Simulation summary

According to PBE, the (100) surface plane of InSb (#44) (thickness t = 11.2 Å) (remark: doubtful: it includes the strain energy of another functional's geometry) has a surface energy γ of 0.29 J/m^2. According to PBE+D3(BJ), the (100) surface plane of Na4AgCl5 (#71) (thickness t = 4.0 Å) (remark: doubtful: it includes the strain energy of another functional's geometry) has a surface energy γ of 0.38 J/m^2. According to r2SCAN, the (100) surface plane of Ti3MoSi2C6 (#5) (thickness t = 4.8 Å) has a surface energy γ of 1.64 J/m^2. At the LDA level, the (11-20) surface plane of GaAlSb2 (#160) (thickness t = 4.4 Å) shows a surface energy γ of 0.58 J/m^2. According to PBEsol, the (100) surface of SbVTe4 (Pmn21) (3.6 Å film) has a surface energy γ of 0.27 J/m^2. According to MACE-MPA-0 (machine-learned potential), the (110) surface plane of CoRuGeSi (#99) (thickness t = 8.8 Å) has a surface energy γ of 1.17 J/m^2. According to LAK, the (001) surface plane of SnGe2O6 (#15) (thickness t = 10.6 Å) (remark: doubtful: it includes the strain energy of another functional's geometry) has a surface energy γ of 1.48 J/m^2. At the MEAM (force field) level, the (110) surface plane of Fe2CoNi (#47) (thickness t = 8.1 Å) shows a surface energy γ of 2.02 J/m^2. At the PBE level, the (010) surface plane of W3Ge2Si4 (#42) (thickness t = 13.9 Å) shows a surface energy γ of 1.89 J/m^2. At the PET-OMat-S+D3(BJ) (machine-learned potential) level, the (11-20) surface plane of InGaN2 (#160) (thickness t = 5.1 Å) shows a surface energy γ of 1.69 J/m^2. At the PBEsol level, the (11-20) surface plane of Ba2OS (#166) (thickness t = 6.2 Å) shows a surface energy γ of 0.68 J/m^2. According to LDA, the (11-20) surface plane of NiAl (#166) (thickness t = 5.4 Å) has a surface energy γ of 2.05 J/m^2. According to PBE, the (100) surface plane of MgZnHgTe3 (#44) (thickness t = 11.2 Å) (remark: doubtful: it includes the strain energy of another functional's geometry) has a surface energy γ of 0.27 J/m^2. At the r2SCAN level, the (11-20) surface plane of CoNiGeSi3 (#160) (thickness t = 3.8 Å) shows a surface energy γ of 1.44 J/m^2. According to CHGNet 0.3.0 (machine-learned potential), the (010) surface plane of PtSi2C2Sn (#44) (thickness t = 9.7 Å) has a surface energy γ of 1.16 J/m^2. At the PBE level, the (100) surface plane of CrCTe (#31) (thickness t = 5.1 Å) shows a surface energy γ of 0.56 J/m^2. At the r2SCAN level, the (010) surface of IrNiGaBi (Pmn21) (10.5 Å film) shows a surface energy γ of 1.50 J/m^2. According to LDA, the (100) surface plane of Sc3CoC4 (#71) (thickness t = 8.5 Å) (remark: doubtful: it includes the strain energy of another functional's geometry) has a surface energy γ of 2.58 J/m^2. According to PET-OMAD-S (machine-learned potential), the (11-20) surface plane of ZrTiC2 (#166) (thickness t = 8.0 Å) has a surface energy γ of 3.51 J/m^2. At the LDA level, the (010) surface of Cd3ZnS2Se2 (Cm) (4.2 Å film) (remark: doubtful: it includes the strain energy of another functional's geometry) shows a surface energy γ of 0.39 J/m^2. According to PBEsol, the (001) surface plane of milotaite (PdSbSe) (thickness t = 9.5 Å) has a surface energy γ of 0.57 J/m^2. At the PET-OMat-S (machine-learned potential) level, the (11-20) surface of CdHgSeTe (R3m) (6.7 Å film) shows a surface energy γ of 0.17 J/m^2. At the RPBE level, the (001) surface plane of TiGeSi (#15) (thickness t = 6.5 Å) (remark: doubtful: it includes the strain energy of another functional's geometry) shows a surface energy γ of 1.49 J/m^2. According to PBEsol, the (001) surface of karrooite (MgTi2O5) (Cmcm) (15.0 Å film) has a surface energy γ of 1.29 J/m^2. At the PET-MAD-S 1.6 (machine-learned potential) level, the (100) surface plane of rutile HfO2 (thickness t = 4.9 Å) shows a surface energy γ of 1.47 J/m^2. According to r2SCAN, the (010) surface plane of NiSi2P3 (#44) (thickness t = 11.1 Å) (remark: doubtful: it includes the strain energy of another functional's geometry) has a surface energy γ of 1.01 J/m^2. According to PBE, the (001) surface plane of orthorhombic PtSi (thickness t = 12.0 Å) has a surface energy γ of 1.44 J/m^2. At the PBE level, the (100) surface of PtPdGe2 (Pmn21) (3.7 Å film) shows a surface energy γ of 0.75 J/m^2. At the PBEsol level, the (11-20) surface plane of GeSi2C2Sn (#156) (thickness t = 5.2 Å) shows a surface energy γ of 0.99 J/m^2. According to PBE, the (010) surface plane of TaPO (#14) (thickness t = 8.5 Å) has a surface energy γ of 1.15 J/m^2. At the AM05 level, the (110) surface plane of TaMo2 (#69) (thickness t = 6.6 Å) (remark: doubtful: it includes the strain energy of another functional's geometry) shows a surface energy γ of 3.59 J/m^2. According to PBEsol, the (100) surface plane of Na5Cl3Br2 (#12) (thickness t = 9.1 Å) has a surface energy γ of 0.22 J/m^2.